Computed values

r²SCAN+rVV10 gives TiO2 in the rutile structure with Ti partially replaced by Ga and W (2 and 1, respectively, in 16 formula units) (lowest-energy configuration found, zero stress, space group Fmm2) (remark: not checked against measurements) a mean Ti–X distance (X = bonded atom) of 1.950 Å, a d_min of Ti bonds of 1.814 Å, an effective coordination number (ECN) of titanium of 5.9, a maximum deviation of titanium from its ideal crystallographic position of 0.17 Å, a mean Ga–X distance (X = bonded atom) of 1.970 Å and a d_min of Ga bonds of 1.943 Å.